According to r2SCAN meta-GGA, MgScCu2 [Fm-3m] (+2% biaxial strain in the (111) plane) has a softest optical mode frequency at q = 0 (negative if unstable) of 82.88 cm^-1.
According to SevenNet-l3i5 (machine-learned potential), CsRbK₂OI₂ [I4mm, #107] has a softest optical mode frequency at q = 0 (negative if unstable) of 29.13 cm^-1.
According to DFT (PBEsol), Mn₂FeCo [Pmm2, #25] (under an applied pressure of 4 GPa) has a softest optical mode frequency at q = 0 (negative if unstable) of 172.8 cm^-1.
As measured, TiO2 (phase not stated) has a refractive index of 2.71. As measured, TiO2 (rutile, P42/mnm) has an electronic permittivity of 7 (single crystal, direction not clearly stated). At the r2SCAN meta-GGA level, TiO2 [Pmmn] shows a softest optical mode frequency at q = 0 (negative if unstable) of 97.32 cm^-1, an average electronic part of the relative permittivity of 5.256 and an orientationally averaged refractive index in the long-wavelength limit of 2.292.